{"formula": "(0001)-oriented rhombohedral Bi4S2Se surface", "sg": "R-3m", "xc": "RPBE", "remark": "on the S side of (0001), O next to Bi, H to S", "RPBE energy barrier for dissociative chemisorption of H2O(g) [eV]": 1.14, "DFT-RPBE transition state energy for dissociative chemisorption of H2O [eV]": 1.14, "RPBE energy of H2O fragments coadsorbed on neighboring sites [eV]": 0.95}
{"formula": "PbLa2Sb2Te3", "sg": "P4/nmm", "case": "(001) surface", "xc": "RPBE", "remark": "on (001), O nearest to Pb, H to Te", "RPBE energy barrier for dissociative chemisorption of H2O(g) [eV]": 1.71, "RPBE activation energy for H2O* dissociation [eV]": 1.81, "DFT-RPBE transition state energy for dissociative chemisorption of H2O [eV]": 1.71}
{"formula": "monoclinic hafnium cadmium thallium nitride (Hf6Cd4Tl2N3)", "sg": "C2/m", "case": "(001) facet", "xc": "RPBE", "remark": "on (001), O next to Cd, H to Tl", "RPBE energy barrier for dissociative chemisorption of H2O(g) [eV]": 1.28, "DFT-RPBE transition state energy for dissociative chemisorption of H2O [eV]": 1.28, "RPBE energy of H2O fragments coadsorbed on neighboring sites [eV]": 0.98}
{"formula": "Ni3Si2", "sg": "Cmcm", "case": "(100) surface", "xc": "RPBE", "remark": "on (100), next to Ni", "RPBE energy barrier for dissociative chemisorption of H2O(g) [eV]": 0.84, "RPBE activation energy for H2O* dissociation [eV]": 1.04, "DFT-RPBE transition state energy for dissociative chemisorption of H2O [eV]": 0.84, "RPBE energy of H2O fragments coadsorbed on neighboring sites [eV]": 0.08}